DFT results

CaMnGe2O7 (C2) / HSE06 hybrid DFT / largest sphere-integrated Mn moment magnitude: 2.62 μ_B
Sr<sub>2</sub>CoScO<sub>5</sub> (P2<sub>1</sub>, monoclinic) / HSE06 hybrid DFT / largest sphere-integrated Co moment magnitude: 2.81 μ_B / largest sphere-integrated O moment magnitude: 0.31 μ_B